First-principles data

Task: estimate the DD-PBE0 on HSE06 geometries result for palladium on the zirconium site in baddeleyite (ZrO₂) (charge -3, spin 1/2, about C1 symmetry, nucleus: O with 3 Zr at 2.12 to 2.17 Å and 1 Pd at 2.26 Å, 2.26 Å from the atom with the most spin) (remark: the sign means little, as η is near 1).
Answer: quadrupole coupling eQVzz/h of ¹⁷O 1.33 MHz

Q: What does r2SCAN on HSE06 geometries give for titanium on the hafnium site neighboring zirconium on the hafnium site in ferroelectric orthorhombic HfO₂ (charge -1, spin 1/2, about C1 symmetry, nucleus: O with 3 Hf at 2.09 to 2.20 Å and 1 Ti at 2.18 Å, 2.18 Å from the atom with the most spin) (remark: the electron may be partly the host's own)?
A: The quadrupole coupling eQVzz/h of ¹⁷O is -1.55 MHz and the net spin on the atom (in its Voronoi cell) is 0.014 electrons.

Task: estimate the r2SCAN on HSE06 geometries result for carbon on the aluminum site neighboring magnesium on the aluminum site in alpha-Al₂O₃ (R-3c) (charge +1, spin 1/2, about C1 symmetry, nucleus: O with 2 Al at 1.82 to 1.91 Å and 1 Mg at 1.96 Å, with the most spin).
Answer: quadrupole coupling eQVzz/h of ¹⁷O -12.7 MHz and net spin on the atom (in its Voronoi cell) 0.739 electrons

Q: What does DD-PBE0 on HSE06 geometries give for carbon on the oxygen site neighboring iron on the gallium site in β-Ga₂O₃ (charge +3, spin 2, on the Ga site with 6 O at a mean 2.00 Å and the O site with 3 Ga at a mean 1.87 Å, about Cs symmetry, nucleus: O with 3 Ga at 1.93 to 2.03 Å and 1 Fe at 1.97 Å, 1.97 Å from the atom with the most spin, mean of 2 alike) (remark: the sign means little, as η is near 1)?
A: The quadrupole coupling eQVzz/h of ¹⁷O is -1.68 MHz.